Calculated properties

Formula; Theory; Calculated minimum direct band gap [eV]; Bandgap calculated with spin–orbit coupling (SOC) [eV]
disodium sulfate-V; HSE; 7.13; 7.11